{"formula": "Al2ScY", "sg": "Fm-3m, #225", "xc": "DFT-r2SCAN", "volume [Å³/atom]": 21}
{"formula": "AlCu2", "sg": "P-62m, #189", "xc": "DFT-r2SCAN", "volume [Å³/atom]": 12}
{"formula": "SnICl", "sg": "Pnma, #62", "xc": "rev-vdW-DF2", "volume [Å³/atom]": 31}
{"formula": "In3TlBr4", "sg": "Pmmn, #59", "xc": "optB86b-vdW", "volume [Å³/atom]": 32}